Within PBE+D3(BJ), neutral V_{O} (site 1 of 4) in monoclinic Sn₃MgO₄ in P2₁/m (32-atom simulation cell, with respect to the elemental phases) is found to have a formation enthalpy of 3.9 eV.

Within DFT-PBE, a neutral O interstitial in HfZrO4 in Pc (24-atom cell, from the pure elements) is found to have a formation enthalpy of 1.7 eV.